Simulation summary

At the DD-r²SCANH with spin-orbit coupling level, BaLaGaO4 in P212121 shows a calculated band gap of 6.74 eV. At the r²SCANh level, orthorhombic yttrium scandium aluminum nitride (YSc7Al24N32) in No. 35 shows a calculated band gap of 3.94 eV.